First-principles data

crystal, system, method, remark, E(neutral) − E(anion) at the anion's equilibrium geometry [eV]
gaseous WF2(NH2), name: amidodifluorotungsten, B2GP-PLYP-D3(BJ)//ωB97X-D3(BJ), not checked against measurements; spin-contaminated, 0.92